compound  system  functional  remark  a_iso(²⁷Al) [MHz]  ²⁷Al dipolar hyperfine coupling b (A∥ = a_iso + 2b) [MHz]
AlN  aluminum-site vanadium, charge +1, spin 1/2, about Cs symmetry, nucleus: Al with 4 N at 1.88 to 1.93 Å, 3.13 Å from the atom with the most spin, mean of 2 alike  DFT-HSE06  sensitive to the k-mesh; the isotropic part lacks core polarization  9.72  1.17
corundum (Al₂O₃)  oxygen-site chlorine paired with aluminum-site hafnium, charge +1, spin 1/2, about C1 symmetry, nucleus: Al with 6 O at 1.84 to 2.00 Å, 3.48 Å from the atom with the most spin  r2SCAN on HSE06 geometries  the isotropic part lacks core polarization  25.1  1.49